Q: What does r2SCAN give for Ga6Mg2Sc (space group P6/mmm)?
A: The position of the reflectivity dip is 670 nm and the minimum reflectance of the dip is 70 %.

Q: What does r2SCAN give for Y2Ir3Al5 (space group Cmc21)?
A: The density of states at the Fermi level with spin-orbit coupling is 0.48 per eV per atom and the cohesive energy with SOC is 5.41 eV atom⁻¹.

Q: What does r2SCAN+rVV10 shifted to the HSE06 gap give for Ta3SIBr6 (space group P3m1)?
A: The computed absorption threshold measured from the band-gap energy is 0.00 eV, the E_onset (direct absorption, α = 10/μm) is 1.84 eV, the optical absorption coefficient for vertical transitions at a wavelength of 589 nm is 5.3 per μm and the ideal solar cell efficiency η (thickness L = 0.5 μm, direct absorption) is 30.0 %.

Q: What does HSE06 give for YbPtC2O6 (space group P-1)?
A: The computed band gap is 0.9 eV.

Q: What does r2SCAN+U+rVV10 give for MnLiBr3 (space group P21/m)?
A: The magnetization M is 0.0 μ_B/atom.

Q: What does r2SCAN+rVV10 give for C20H22N2O10S2Zn (space group C2/m)?
A: The E_hull is 187 meV atom⁻¹, the energy of cohesion is 4.85 eV atom⁻¹ and the crystal density is 1.76 g/cm3.

Task: estimate the r2SCAN result for Pt5TiSi (space group P4/mmm).
Answer: Ti 3d partial density of states at the Fermi level per eV per Ti atom 0.75, Pt 5d partial density of states at the Fermi level per eV per Pt atom 0.070 and Si 3p partial density of states at the Fermi level per eV per Si atom 0.093

Task: estimate the r2SCAN result for ZrIrSn (space group F-43m).
Answer: nearest-neighbour Ir–Sn distance 2.76 Å and nearest-neighbour Zr–Ir distance 2.76 Å

Q: What does r2SCAN give for AgMg3Li (space group Cmcm)?
A: The enthalpy of formation is -0.2 eV atom⁻¹.

Task: estimate the r2SCAN result for Bi2Zr5 (space group C2/c).
Answer: CIE 1976 lightness 77, color coordinate a* 1, b* (CIELAB color) 1 and chroma (C*ab) 1

Q: What does r2SCAN give for BaSr6 (space group P-1)?
A: The single-crystal elastic constant C11 is 26.3 GPa, the single-crystal elastic constant C12 is 5.7 GPa, the single-crystal elastic constant C13 is 1.8 GPa, the single-crystal elastic constant C22 is 21.7 GPa, the single-crystal elastic constant C23 is 8.4 GPa and the single-crystal elastic constant C33 is 24.1 GPa.

Task: estimate the r2SCAN+rVV10 result for ReTlLiCl6 (space group P-31c).
Answer: E_hull 37 meV atom⁻¹, energy of cohesion 3.47 eV atom⁻¹, crystal density 4.18 g/cm3 and ΔHf (incl. SOC) -1.236 eV atom⁻¹

Task: estimate the r2SCAN result for WYC2 (space group Pnma).
Answer: single-crystal elastic constant C44 120 GPa, single-crystal elastic constant C55 137 GPa and single-crystal elastic constant C66 127 GPa

Task: estimate the r2SCAN result for SrLuGe4N7 (space group P63mc).
Answer: effective mass of conduction electrons within the a–b plane 0.25 m_e and electron effective mass along the c axis 0.31 m_e

Q: What does HSE06 give for Y3InS6 (space group Cmc21)?
A: The computed direct band gap is 3.17 eV and the computed band gap including spin-orbit coupling is 3.01 eV.

Q: What does r2SCAN give for ZnYTlS3 (space group Cmcm)?
A: The computed band gap is 2.8 eV.